We ran r2SCAN+rVV10 on the etch step *Ga + *NH + HF(g) + HF(g) → *Ga-F + *NH-H + HF(g) (HF splitting its H-F bond over Ga and NH, with a second HF as the proton's relay) on GaN(10-10) with coadsorbed OH (one on each surface Ga) and H (one on each surface N) (A_cell = 0.99 nm²) and found that its length of the new Ga-F bond in the product is 1.87 Å and its length of the new N-H bond in the product is 1.03 Å.